DFT results

PBEsol gives NaCuC₂ [P4/mmm] a single-crystal elastic constant C33 of 458.7 GPa, a single-crystal elastic constant C44 of 3.20 GPa and a Poisson's ratio (Voigt–Reuss–Hill average) of 0.287.

PBEsol gives YVIr2Al [I-4m2] a single-crystal elastic constant C33 of 251.1 GPa, a single-crystal elastic constant C44 of 32.19 GPa and a Poisson's ratio (Voigt–Reuss–Hill average) of 0.426.

PBEsol predicts that SrMgGa₃ [I4̄m2] has a single-crystal elastic constant C33 of 103.9 GPa, a single-crystal elastic constant C44 of 45.76 GPa, a Poisson's ratio (Voigt–Reuss–Hill average) of 0.200, a longitudinal wave speed c_L in a polycrystal of 4.515 km s⁻¹, a polycrystalline shear wave velocity of 2.765 km s⁻¹ and a θ_D from elastic constants of 326.5 K.

PBEsol gives TaZr₄TiN₆ [P4mm] a single-crystal elastic constant C33 of 599.9 GPa, a single-crystal elastic constant C44 of 116.6 GPa, a Poisson's ratio (Voigt–Reuss–Hill average) of 0.261, a longitudinal wave speed c_L in a polycrystal of 7.692 km s⁻¹, a polycrystalline shear wave velocity of 4.372 km s⁻¹ and a θ_D from elastic constants of 646.9 K.

HSE06 gives ZrMo₂SiC₄ [P3m1] a single-crystal elastic constant C33 of 320.7 GPa, a single-crystal elastic constant C44 of 67.69 GPa, a Poisson's ratio (Voigt–Reuss–Hill average) of 0.328, a longitudinal wave speed c_L in a polycrystal of 7.342 km s⁻¹, a polycrystalline shear wave velocity of 3.712 km s⁻¹ and a θ_D from elastic constants of 531.0 K.

PBEsol predicts that BaGa₂O₄ [I4₁/a] has a single-crystal elastic constant C33 of 269.3 GPa, a single-crystal elastic constant C44 of 18.50 GPa, a Poisson's ratio (Voigt–Reuss–Hill average) of 0.396, a longitudinal wave speed c_L in a polycrystal of 4.878 km s⁻¹, a polycrystalline shear wave velocity of 2.023 km s⁻¹ and a θ_D from elastic constants of 283.9 K.

PBEsol predicts that MoNbCSn [P3̄m1] has a single-crystal elastic constant C33 of 297.6 GPa, a single-crystal elastic constant C44 of 87.51 GPa, a Poisson's ratio (Voigt–Reuss–Hill average) of 0.316, a longitudinal wave speed c_L in a polycrystal of 5.757 km s⁻¹, a polycrystalline shear wave velocity of 2.989 km s⁻¹ and a θ_D from elastic constants of 404.0 K.

PBEsol predicts that Na₂CdSnSe₄ [I4̄] has a single-crystal elastic constant C33 of 20.08 GPa, a single-crystal elastic constant C44 of 11.60 GPa, a maximum zone-centre phonon frequency ω_max of the modelled cell of 232.1 cm-1, a Poisson's ratio (Voigt–Reuss–Hill average) of 0.379, a longitudinal wave speed c_L in a polycrystal of 2.761 km s⁻¹ and a polycrystalline shear wave velocity of 1.218 km s⁻¹.

PBEsol predicts that stannite Cu₂CdSiTe₄ [I4̄2m] has a single-crystal elastic constant C33 of 72.73 GPa, a single-crystal elastic constant C44 of 31.12 GPa, a Poisson's ratio (Voigt–Reuss–Hill average) of 0.321, a longitudinal wave speed c_L in a polycrystal of 3.825 km s⁻¹, a polycrystalline shear wave velocity of 1.966 km s⁻¹ and a θ_D from elastic constants of 217.6 K.

PBEsol predicts that Mg₂PtGaO₆ [R3] has a single-crystal elastic constant C33 of 260.8 GPa, a single-crystal elastic constant C44 of 82.47 GPa, a Poisson's ratio (Voigt–Reuss–Hill average) of 0.313, a longitudinal wave speed c_L in a polycrystal of 6.586 km s⁻¹, a polycrystalline shear wave velocity of 3.434 km s⁻¹ and a θ_D from elastic constants of 527.0 K.

PBEsol gives ScNb₂Zn₆ [P6/mmm] a single-crystal elastic constant C33 of 203.1 GPa, a single-crystal elastic constant C44 of 82.39 GPa, a Poisson's ratio (Voigt–Reuss–Hill average) of 0.237, a longitudinal wave speed c_L in a polycrystal of 5.620 km s⁻¹, a polycrystalline shear wave velocity of 3.298 km s⁻¹ and a θ_D from elastic constants of 437.6 K.

PBEsol predicts that SrMgPt₂Si₂ [P3̄m1] has a single-crystal elastic constant C33 of 119.5 GPa, a single-crystal elastic constant C44 of 34.03 GPa, a ħω_p (directional average) of 5.530 eV, an intraband plasma frequency ω_p (E ∥ ab) of 6.649 eV, a bare c-axis plasma frequency ω_p,c of 1.827 eV and an orientation-averaged ρλ product of 13.20 10⁻¹⁶ Ω m².